DFT results

At the LAK on r2SCAN geometries level, GaAlAs2 in the P-4m2 structure with 6.25% substitution of Al by Si (6.8×10²⁰ cm⁻³) (periodically doped ordered alloy, neutral impurities, r2SCAN cell parameters from before doping, excluding SOC) (remark: the same calculation in HSE06 missed its lab check) shows a theoretical change in the band gap on doping (between the host-like band edges) of -0.024 eV.

According to r2SCAN+rVV10, the ligand transfer F* + GeCl4 → Cl* + GeFCl3, which hands Cl to a top Al atom (originally bonded to 2 O and 2 F) on amorphous-phase Al2O3, θ(F) = 7.2 nm⁻² (cell area 1.11 nm²) (remark: not checked against measurements; one patch of a glass that a learned potential made; the surface is metastable, as it has a lower form) has an adsorption energy before reaction (negative if bound) of -0.60 eV, a reaction energy (from the separated reactants to the separated products) of 0.31 eV, a reaction energy (from the separated reactants to the adsorbed products, before desorption) of -0.07 eV and a desorption energy of the gaseous product of 0.38 eV.

According to PBEsol on rescaled r2SCAN geometries, a freestanding 1.06-nm-thick (01-12)-oriented thin film of trigonal Al3Pt2 (space group P-3m1) (thickness of 15 atomic planes) (remark: not checked against measurements) has an excess energy over the bulk crystal (0 K) of 0.319 eV/atom and an excess energy per nominal surface area (0 K) of 1.70 J/m².

At the HSE06 level, La on Hf's site next to Zr on Hf's site in HfO2 (space group Pca21) (charge 0, spin 1/2, about C1 symmetry, nucleus: Hf with 7 O at 2.01 to 2.32 Å, 2.09 Å from the atom with the most spin) (remark: a lower, rearranged state exists; the electron may be partly the host's own) shows a net spin on the atom (in its Voronoi cell) of -0.011 electrons, a net s spin on the atom (in its PAW sphere) of -0.001 electrons, a net p spin on the atom (in its PAW sphere) of -0.001 electrons and a net d spin on the atom (in its PAW sphere) of -0.011 electrons.